Calculated properties

With r²SCAN, we obtain for LaIrPN [#129] a magnitude of CQ(Ir) of 466 MHz and a max. NQR freq. (Ir) of 233 MHz.

With r²SCAN with HSE06 band edges, we obtain for an Al dopant on an In site (Al_In) in In2(CN2)3 [#167] (at the chemical potentials of the host's decomposition phases) a midgap formation energy of 0.69 eV.